First-principles data

1. Li$_2$In$_2$SiSe$_6$ (Cc, no. 9), Al atom occupying a Si lattice site, at the defect's most favorable μ limit: r2SCAN+rVV10 with HSE06 band edges E$_{form}$ at the VBM (q = +1) 0.74 eV, E$_{form}$ at the VBM (q = 0) 1.19 eV, E$_{form}$ at the VBM (q = -1) 1.84 eV
2. CrV3Se6 (P-1), (03-1) surface, ending in CrV3Se6 over CrV3Se6: r2SCAN meta-GGA direction-averaged surface stress (tensile positive) 0.3 N/m
3. ordered ferroelectric Hf$_{0.5}$Zr$_{0.5}$O$_2$, $\mathrm{H_{i}}$ diffusion, 1+ charge state: RPA+ on r2SCAN's orbitals (remark: this method missed its lab check) energy barrier for diffusion within the (0 1 0) plane 0.88 eV
4. β-Si3N4 (P63/m), Ge on Si's site next to Si on N's site: PBE0 (remark: Ge_Si–Si_N can rearrange into a lower defect) transition level ε(2+/3+) measured from the VBM 1.47 eV
5. SrSbAsO$_6$ (P312, no. 149), (10$\bar{1}$1) surface, top layer 2 O, then Sb, from the bulk band edges: r2SCAN meta-GGA conduction band minimum below the vacuum level 3.74 eV
6. Sm$_2$Ti$_2$O$_5$S$_2$ (I4/mmm, no. 139), Ti on the Sm site: HSE06 hybrid DFT (remark: further charges may be stable; 4f levels left out) transition level ε(0/+) measured from the VBM 1.04 eV, donor ionization energy (0/+) 0.93 eV
7. La$_3$InTe$_6$ (lanthanum indium telluride) (Cmc2$_1$, no. 36), (0 1 0) surface, top layer 2 Te, then Te: r2SCAN+rVV10 direction-averaged surface stress (tensile positive) 0.8 N/m
8. zinc-blende GaAs (F$\bar{4}$3m, no. 216), Ga vacancy, at the defect's most favorable μ limit: r2SCAN with HSE06 band edges formation energy with the Fermi level at midgap 2.40 eV
9. MgNi$_3$F$_8$ (magnesium nickel fluoride) (R$\bar{3}$m, no. 166): HSE06 hybrid DFT computed band gap of the monolayer 6.25 eV
10. WMoTe$_2$Se$_2$ (P$\bar{6}$m2, no. 187), Mo vacancy, at the defect's most favorable μ limit: r2SCAN+rVV10 with HSE06 band edges E$_{form}$ at the VBM (q = +2) 3.17 eV, E$_{form}$ at the VBM (q = +1) 2.85 eV, E$_{form}$ at the VBM (q = 0) 2.53 eV, E$_{form}$ at the VBM (q = -2) 4.84 eV
11. SrMg2As2 (P-3m1), O on As's site: HSE06 hybrid DFT transition level ε(0/+) measured from the VBM 1.54 eV, donor ionization energy (0/+) 0.41 eV
12. CaFeF$_5$ (calcium iron fluoride) (P2$_1$/c, no. 14), (1 0 $\bar{4}$) surface, top layer 2 F, then CaFeF, from the bulk band edges: r2SCAN+U ionization potential (IP) 8.28 eV
13. Gd0.375Ca0.625TiO3 (Pnma), random alloy: r2SCAN+U mixing energy -3.6 meV atom⁻¹, interaction parameter Ω -0.077 eV per shared site, net spin moment m$_s$ 0.45 μB/atom, density 5.22 g/cc, volume in excess of the Vegard's law prediction 0.1 %
14. GeNF (Cmc2$_1$, no. 36): r2SCAN+rVV10 layer exfoliation energy 26.0 meV/Å², exfoliation energy per atom 68 meV atom⁻¹, exfoliation energy E$_{exf}$ referenced to a more stable stacking sequence 27.9 meV/Å², single-layer ionization energy (IE) 8.89 eV, electron affinity of an isolated layer 5.06 eV
15. TaSbO4 (Pnna), (110) surface, ending in O over O, O, Ta and O: r2SCAN meta-GGA unoccupied surface-state position below the conduction band edge 0.20 eV, direction-averaged surface stress (tensile positive) -0.7 N/m
16. monoclinic HfO$_2$, H interstitial adjacent to a Si atom occupying a Hf lattice site: HSE06 hybrid DFT (remark: some electrons of Si_Hf(-2) may be the host's own) binding energy (> 0 is attractive) for Fermi level at the conduction band minimum 0.19 eV
17. Cu6GeWS8 (P63mc), (10-10) surface, ending in half a plane of Cu4S4 over CuWS2: r2SCAN meta-GGA direction-averaged surface stress (tensile positive) -0.4 N/m
18. Hf$_5$S$_8$ (hafnium sulfide) (R$\bar{3}$m, no. 166), (01$\bar{1}$2) surface, top layer Hf$_2$S$_4$, then Hf$_3$S$_4$: r2SCAN meta-GGA electron work function 4.44 eV
19. YScO$_3$ (yttrium scandium oxide) (Ibca, no. 73), Zr atom occupying an Y lattice site, Wyckoff position 8e at (0, 0.25, 0.04): r2SCAN with HSE06 band edges no. of unpaired e⁻ (charge +1) 0.00, no. of unpaired e⁻ (charge 0) 1, no. of unpaired e⁻ (charge -1) 0.00, no. of unpaired e⁻ (charge -2) 1, no. of unpaired e⁻ (charge -3) 0.00
20. Cs3AsSe4 (Pnma), (010) surface, ending in Cs over Se, from the bulk band edges: HSE06 hybrid DFT ionization potential (IP) 4.24 eV
21. ordered In$_{0.75}$Al$_{0.25}$As (P$\bar{4}$3m, no. 215): r2SCAN+rVV10 energy above the hull (EAH) 8 meV atom⁻¹, cohesion energy 3.41 eV per atom, density 5.23 g/cc
22. umangite (Cu$_3$Se$_2$), (1 1 0) surface, top layer Cu, then Se: r2SCAN meta-GGA electron work function 5.46 eV
23. K2ZrGe2O7 (C2/c), Zr on K's site: HSE06 hybrid DFT transition level ε(+/3+) measured from the VBM 2.76 eV, transition level ε(+/3+) measured down from the CBM 3.18 eV, transition level ε(3-/+) measured from the VBM 4.70 eV, transition level ε(3-/+) measured down from the CBM 1.24 eV
24. Ta$_3$S$_5$ (tantalum sulfide) (P1, no. 1), (2 1 $\bar{2}$) surface, top layer 5 S, then 5 Ta: r2SCAN meta-GGA electron work function 5.98 eV